Calculated properties

Within r2SCAN-L, Ca2Ga4SO7 [R3m, No. 160] is found to have a volume per atom of 12.6 Å^3/atom.

AuLi [Pmma, No. 51] was studied in PET-MAD-S 1.6 (machine-learned potential) (remark: doubtful), where its volume per atom equals 15.0 Å^3/atom.

Within PBEsol, Ti5Pd [P4/mmm, No. 123] is found to have a volume per atom of 16.2 Å^3/atom.

ZrCu2Ni2Ga [Imm2, No. 44] (-1% biaxial strain in the (001) plane) was studied in PBEsol, where its volume per atom equals 12.9 Å^3/atom.

BaRh2Sn [R-3m, No. 166] was studied in optB88-vdW, where its volume per atom equals 25.2 Å^3/atom.

Li2TeS [Cm, No. 8] was studied in rev-vdW-DF2, where its volume per atom equals 22.9 Å^3/atom.

CsInRuH6 [P312] was studied in r2SCAN, where its volume per atom equals 14.6 Å^3/atom.

Within r2SCAN, HfRhCuZn [I-4m2, No. 119] is found to have a volume per atom of 14.8 Å^3/atom.